At the r2SCAN on HSE06 geometries level, a V_{Si}-O_{i} pair in β-Si3N4 [P6_3/m] (charge -3, spin 1/2, about Cs symmetry, nucleus: N with 1 O at 1.33 Å and 2 Si at 1.75 Å, 1.33 Å from the atom with the most spin) shows a CQ(¹⁴N) of 4.18 MHz and a Voronoi spin population of the atom of 0.269 electrons. At the HSE level, a vacancy of N in wurtzite GaN [P63mc] (charge 0, spin 1/2, about Cs symmetry, nucleus: N with 4 Ga at 1.94 to 1.95 Å, 3.82 Å from the atom with the most spin, mean of 2 alike) (remark: the sign means little, as η is near 1) shows a CQ(¹⁴N) of 0.29 MHz and an EFG asymmetry parameter η of 0.91.